Simulation summary

clean Si(111)-2×2 with adatoms, reaction SnH4(g) → SnH3* + H* (dissociative adsorption; SnH3 goes to the Si adatom and H to the Si rest atom) at an adatom and the nearest rest atom (bare Si and bare Si), 1.54 nm² cell by r2SCAN+rVV10 -> d(Sn–Si) at the TS (bond formed) 3.31 angstrom, d(H–Si) at the TS (bond formed) 2.30 angstrom, d(Sn–H) at the TS (bond cleaved) 1.78 angstrom, lower bound on the TS imaginary frequency 35 cm^-1